DFT results

Ru$_{2}$CaSb$_{2}$ in I4/mmm by revTPSS -> enthalpy of formation -0.37 eV per atom
Cd2TiSe2S2 in Fmm2 by DFT-r2SCAN -> enthalpy of formation -0.95 eV per atom
MgSi$_{5}$ in P$\bar{6}$m2 by DFT-r2SCAN -> enthalpy of formation 0.60 eV per atom
ZnPdRhGe in P4mm by DFT (LDA) -> enthalpy of formation -0.44 eV per atom
AlAuSe$_{2}$ in I$\bar{4}$2d by DFT-r2SCAN -> enthalpy of formation -0.56 eV per atom
MgAs2O6 in P-31m by r2SCAN-L -> enthalpy of formation -1.68 eV per atom
Ca2HgO3 in R-3m by DFT-PBEsol -> enthalpy of formation -2.23 eV per atom
PtMnZr in P4/nmm by MS1 (remark: not the ground state) -> enthalpy of formation -0.54 eV per atom
ordered PdSi$_{0.5}$Ge$_{0.5}$S$_{3}$ in Cm by rVV10 -> enthalpy of formation -0.54 eV per atom
NiNbGe in I4/mmm by SOGGA -> enthalpy of formation -0.57 eV per atom
V4WRu in Cmmm by AM05 (remark: doubtful: it includes the strain energy of another functional's geometry) -> enthalpy of formation -0.23 eV per atom
YSr$_{2}$SbO$_{6}$ in C2/m by DFT-r2SCAN -> enthalpy of formation -2.94 eV per atom
CuAu-ordered copper gallium diselenide by BEEF-vdW -> enthalpy of formation -0.47 eV per atom [measured: CuGaSe2 (I-42d): formation enthalpy -0.8203 eV/atom]
KCuTe in Cmcm by N12 (remark: doubtful: it includes the strain energy of another functional's geometry) -> enthalpy of formation -0.43 eV per atom
ordered Cd$_{0.8}$Hg$_{0.2}$Se in R3m by DFT-HSE06 -> enthalpy of formation -0.68 eV per atom
AlCuNiTi in P6$_{3}$mc by rVV10 -> enthalpy of formation -0.40 eV per atom
Ta4Pd5Pt in Cmmm by r2SCAN+rVV10 -> enthalpy of formation -0.41 eV per atom
Cu$_{3}$Ag$_{2}$Pt in P2/m by DFT-HSE06 -> enthalpy of formation -0.03 eV per atom
zinc tin arsenide (ZnSnAs$_{2}$) in R3m by PET-OMat-S (machine-learned potential) -> enthalpy of formation -0.15 eV per atom [measured: ZnSnAs2 (I-42d): formation enthalpy -58.6 kJ/mol]
HfSi2C3 in Pmm2 by PET-OMAD-S (machine-learned potential) -> enthalpy of formation -0.05 eV per atom
AuBa$_{2}$As in Fm$\bar{3}$m by DFT-r2SCAN -> enthalpy of formation -1.15 eV per atom
Pb$_{2}$Ag$_{2}$LaSr in P$\bar{3}$m1 by DFT (LDA) (remark: doubtful: it includes the strain energy of another functional's geometry) -> enthalpy of formation -0.47 eV per atom
MoTa2V3C3 in P3m1 by optPBE-vdW -> enthalpy of formation -0.48 eV per atom
ordered Hf$_{0.5}$Zr$_{0.5}$N in P$\bar{3}$m1 by DFT-HSE06 (remark: doubtful: it includes the strain energy of another functional's geometry) -> enthalpy of formation -1.78 eV per atom